Fe$_3$VZr$_2$ [P6$_3$/mmc], (10$\bar{1}$0) slab, film 13.0 angstroms in thickness
functional: GGA-PBEsol
remark: doubtful
surface energy: 2.54 J/m²

Co$_3$Fe$_3$Mn [R3m], (11$\bar{2}$0) slab, film 6.1 angstroms in thickness
functional: GGA-PBEsol
remark: doubtful
net moment: 1.75 μB per atom

Al$_9$Mn$_2$Ba [P6/mmm]
functional: r²SCAN
remark: doubtful
bulk modulus: 71 GPa

SnAgYTe$_3$ [P2$_1$/m]
functional: r2SCAN+SOC
mean electron mass: 0.27 electron masses

AlFeLa$_2$O$_6$ [R$\bar{3}$]
functional: HSE
remark: not the ground state
computed widest gap near the Fermi level: 3.696 eV
computed gap between filled and empty levels: 3.696 eV
largest spin moment on one atom: 4.159 μB

CaMg2Cu4 [I4/mmm], (100) surface, 6.6 Å film
functional: r²SCAN
work function: 4.09 eV

Ti4InSiC2 [P-6m2], B substituting for C, 1 in 8
functional: HSE03+SOC
density of states within about 0.4 eV of the Fermi level: 0.316 states/eV per atom

HfNb2Si2 [P4/mbm], (101) surface, 10.8 Å film
functional: SG4
remark: doubtful: it includes the strain energy of another functional's geometry
surface energy: 2.93 J/m²

Mg6Si2N [Fm-3m], (111) surface, 14.6 Å film
functional: HSE
computed band gap: 0.00 eV

Co$_2$Fe$_7$ [P$\bar{3}$m1], (0001) slab, film 21.8 angstroms in thickness
functional: HSE
remark: doubtful: the cells may be in different spin or electronic states, so their differences needn't come from the stated change
net moment: 2.64 μB per atom

Ba3PtO4 [I4/mmm], neutral Ba vacancy (4-fold site), 32-atom cell, from the pure elements
functional: HSE
remark: doubtful: it includes the strain energy of another functional's geometry
defect formation energy: 4.32 eV

brownmillerite Al$_2$Ca$_2$O$_5$
functional: MACE-MPA-0+D3(BJ) (machine-learned potential)
volume: 11.4 Å³ per atom

ZnAgHf [P$\bar{6}$m2], (11$\bar{2}$0) slab, film 6.8 angstroms in thickness
functional: HSE
remark: doubtful: it includes the strain energy of another functional's geometry
surface energy: 1.56 J/m²

V4NiGaC2 [P-6m2], Sn substituting for Ga, 1 in 4
functional: r²SCAN
substitution energy: 0.91 eV

Cu2P, (111) film, about 12 Å thick, with Au for the outermost Cu
functional: HSE
density of states within about 0.2 eV of the Fermi level: 0.346 states/eV per atom

Cd$_3$MgS$_3$Se [P1], Cu at the Cd position (next to 3 S and 1 Se), 1 in every 12 substituted
functional: r²SCAN
net spin moment of the cell: 1 μB
largest spin moment on one atom: 0.406 μB

Tl2TaSBr5 [I4mm]
functional: r²SCAN
remark: doubtful
hole mass (harmonic mean over directions): 1.360 m_e

Cr8N [P42/mnm], (100) surface, 8.2 Å film
functional: r²SCAN
mean distance to the nearest neighbour: 2.112 Å
distance between the film's outermost nuclei: 6.781 Å
shortest distance between two atoms: 1.842 Å

Hf2VSnSe8 [P2/m], sheet, 1 layer
functional: r2SCAN+D3(BJ)
remark: not the ground state; doubtful
largest spin moment on one atom: 1.286 μB

CuGeAsTe [R3m], C at the As position, 1 in every 7 substituted
functional: GGA-PBEsol
density of states within about 0.4 eV of the Fermi level: 0.314 states/eV per atom

ZrMg, film, in (001) orientation,, ~10 Å thick ({100} of the parent cubic lattice)
functional: GGA-PBEsol
density of states within about 0.2 eV of the Fermi level: 1.395 states/eV per atom

AlGaCu$_2$Te$_4$ [I$\bar{4}$], Sn at the Al position, 1 in every 4 substituted
functional: HSE
remark: doubtful: it includes the strain energy of another functional's geometry
substitution energy: 1.79 eV

SnLa$_6$P$_2$Se$_3$ [P$\bar{1}$], S at the Se position (site 1 of 2), 1 in every 9 substituted
functional: HSE
remark: doubtful: it includes the strain energy of another functional's geometry
substitution energy: -0.19 eV

Al$_3$Ga$_4$CuLa$_2$ [C222], Fe at the Al position (5-fold site), 1 in every 9 substituted
functional: r²SCAN
substitution energy: 0.60 eV

WMnBaO$_6$ [P312]
functional: r²SCAN
volume: 14.4 Å³ per atom

Hg3ZnSe4 [I-42m]
functional: SCAN+rVV10
energy of formation: -0.32 eV per atom

Ni$_2$ZrHfGe$_4$ [P4mm], W at the Zr position, 1 in every 4 substituted
functional: MS0
density of states within about 0.4 eV of the Fermi level: 0.614 states/eV per atom

Mo$_3$CrC$_2$N$_2$ [P3m1]
functional: SevenNet-l3i5 (machine-learned potential)
remark: without LO-TO splitting
top optical phonon: 726 cm⁻¹

Pb2RuBiO6 [P21/c], (001) surface, 12.5 Å film
functional: r²SCAN
remark: not the ground state
surface energy: 0.57 J/m²

Mo$_3$Ta$_2$ [P4/mmm], (001) slab, film 8.0 angstroms in thickness
functional: GGA-PBEsol
surface energy: 3.96 J/m²

Cu$_6$PdPt$_5$ [P2/m], (001) slab, film 13.0 angstroms in thickness
functional: LDA
computed band gap: 0.00 eV

Y5Ge4 [C2/m]
functional: N12
remark: doubtful: it includes the strain energy of another functional's geometry
energy of formation: -0.85 eV per atom